Simulation summary

crystal & theory & remark & thermochemical threshold at 0 K [eV] \\
\hline
electron-impact ion-pair formation from gas-phase MoHCl3 giving MoCl3⁺ and H⁻ & PBE0-D3(BJ)//ωB97X-D3(BJ) & not checked against measurements & 10.70 \\